Computed values

At the r2SCAN+D4+SOC level, a CuIn2Sb2(001) slab [#14] (d_slab = 5.6 Å) (remark: doubtful) shows an electronic density of states near the Fermi level (within about 0.2 eV) of 0.267 states/eV per atom.
At the PBEsol level, a SrHOI(010) slab [#62] (d_slab = 10.5 Å) shows a surface energy per unit area of 0.48 J/m2.
At the HSE06 level, a neutral Zr-on-Ga antisite in Zr2PtGa2 [#127] (30-atom supercell) shows an electronic density of states near the Fermi level (within about 0.4 eV) of 0.343 states/eV per atom.
According to r2SCAN, a (100) film of Mg4Pt2Ga3 (about 14 Å thick (on the ordered crystal's own axes), with Al for the outermost Mg) has a theoretical electronic band gap of 0.00 eV.
According to BEEF-vdW, the (010) surface of NiYb [Pnma] (5.8 Å film) (remark: doubtful: the gap is so narrow that the bands may be crossed or inverted; 4f levels left out) has a theoretical Eg^dir of 0.090 eV.
At the OFR2 level, a Cl dopant on a Te site (site 1 of 5) in CdHg5SeTe5 [#1] (1 out of 10) (remark: doubtful: it includes the strain energy of another functional's geometry) shows a substitution energy of -0.32 eV.
At the r2SCAN level, a 2D sheet of InGeTe3 [#162] (4L) (remark: doubtful) shows a reciprocal of the direction-averaged inverse hole effective mass of 0.258 m0.
According to r2SCAN, In8N5P3 [#6] has an electronic density of states near the Fermi level (within about 0.4 eV) of 0.065 states/eV per atom.
According to PBEsol+D3(BJ), a K2NiF4-type Ca2SiO4(100) slab [#139] (d_slab = 8.9 Å) (remark: doubtful: it includes the strain energy of another functional's geometry) has a surface energy per unit area of 1.76 J/m2.
At the BEEF-vdW level, TiAu2Cu [P4/mmm] shows an electronic density of states near the Fermi level (within about 0.2 eV) of 0.592 states/eV per atom, an average band velocity magnitude at EF of 4.605 10⁵ m/s, an electron spin polarization in an energy window around EF of 16.77 % and a maximum site-projected spin moment of 0.586 μ_B.
At the r2SCAN level, an Au dopant on an Al site in L21 NbRu2Al (1 out of 8) shows an electronic density of states near the Fermi level (within about 0.4 eV) of 0.353 states/eV per atom.
At the HSE06 level, a neutral Si-on-Ge antisite in GeSi5 [#186] (supercell of 48 atoms, under germanium-rich conditions) shows a defect formation energy of -0.08 eV.
At the optB86b-vdW level, TaGe2 [P3212] shows an electronic density of states near the Fermi level (within about 0.4 eV) of 0.321 states/eV per atom.
At the HSE06 level, the (110) surface of TaRuO4 [I41md] (9.6 Å film) shows a maximum site-projected spin moment of 0.701 μ_B.
At the r2SCAN level, a Sc4FeRh3(100) slab [#139] (d_slab = 8.9 Å) shows a theoretical electronic band gap of 0.00 eV.
At the HSE12s level, Re substituting for Pd (site 2 of 2) in D022 TaPd3 [I4/mmm] (16.7% Re) shows an electronic density of states near the Fermi level (within about 0.4 eV) of 0.607 states/eV per atom.
According to r2SCAN, In6GaBi [#123] has a cell volume per atom of 26.3 Å^3/atom.
According to r2SCAN, a Cd dopant on a Si site in A15 Mo3Si (doped with 25% cadmium) has an electronic density of states near the Fermi level (within about 0.4 eV) of 0.462 states/eV per atom.
According to r2SCAN+rVV10, a tetragonal Sr2CoWO6(100) slab (d_slab = 11.0 Å) (remark: not the ground state) has a maximum site-projected spin moment of 2.547 μ_B.
At the optPBE-vdW level, a double perovskite La2NiTiO6(010) slab (d_slab = 8.3 Å) shows a magnetic moment of 0.20 Bohr magnetons per atom.
At the PBEsol level, a neutral Nb interstitial in NiNbGe2 [P4/nmm] (32-atom cell, from the pure elements) shows a defect formation energy of 4.37 eV.
According to HSE06, a Si dopant on a Sn site in AuSnSb2 [#122] (1 out of 8) has a substitution energy of 0.41 eV.
According to MACE-MPA-0+D3(BJ) (machine-learned potential), a vanadium dopant on a Mo site in W2MoS4Se2 [#187] (1 out of 4) has a substitution energy of 0.08 eV.
According to PBEsol, a TaZn8(100) slab [#139] (d_slab = 16.3 Å) has a surface energy per unit area of 0.98 J/m2.